First-principles data

K2PbMgO4 (space group P2/m, no. 10)
functional: r²SCAN
energy above the convex hull: 37 meV/atom
cohesive energy per atom: 3.96 eV atom⁻¹
ρ_calc: 5.45 g cm⁻³
formation enthalpy with spin-orbit coupling: -1.728 eV atom⁻¹

BaFeGa3 (space group Pm-3m, no. 221)
functional: r²SCAN
largest sphere-integrated spin magnetisation: 1.88 μ_B